First-principles data

Al2V4O9 (space group C2/c), (001) facet, top layer V, then 3 O, from the bulk band edges; hybrid DFT (HSE06); E_vac − E_CBM: 2.32 eV
Cu2GaAlSe4 (space group I-4), (101) facet, top layer Se, then Ga, Se and Al, from the bulk band edges; DFT (r2SCAN); E_vac − E_CBM: 4.24 eV